Calculated properties

r2SCAN gives the (101) surface of Nb4FeP in I422 a surface energy γ of 2.5 J m⁻². r2SCAN gives the (022̄1) surface plane of K₂Cd₃GeP₄ in P3̄m1 a surface energy γ of 0.3 J m⁻². r2SCAN predicts that the (105) surface of Sc5Ni2Bi in I4/mcm has a surface energy γ of 1.1 J m⁻². r2SCAN+rVV10 gives the (011) surface plane of BiCu₃S₃ in P2₁2₁2₁ a surface energy γ of 0.6 J m⁻². r2SCAN gives the (111) surface plane of NiPdTe in Pnma (NM calculation) a surface energy γ of 0.8 J m⁻². r2SCAN predicts that the (101) surface plane of Ho₂Al₃ in Fdd2 has a surface energy γ of 1.4 J m⁻². r2SCAN gives the (101̄4) surface plane of ScNbNi₂Sn₂ in R3m (NM calculation) (remark: may be polar) a surface energy γ of 1.9 J m⁻². r2SCAN predicts that the (010) surface plane of cesium dinitramide in Pca2₁ has a surface energy γ of 0.1 J m⁻². r2SCAN gives the (118) surface plane of LuY₂O₂Se₂Br in I4mm a surface energy γ of 0.8 J m⁻². r2SCAN+rVV10 predicts that the (100) surface plane of U₂C₂Se in C2/c has a surface energy γ of 1.3 J m⁻². r2SCAN gives the (120) surface plane of Ba₂SrPd in Pnma a surface energy γ of 0.4 J m⁻². r2SCAN predicts that the (112̄0) surface plane of MgZr₃Ni₈ in R3m (NM calculation) has a surface energy γ of 2.2 J m⁻².